DFT (r2SCAN) gives tetragonal LaNi2Ga2 in P4/nmm a ⟨q_Bader⟩(La) of 1.52 e, a ⟨q_Bader⟩(Ni) of -0.62 e and a ⟨q_Bader⟩(Ga) of -0.14 e.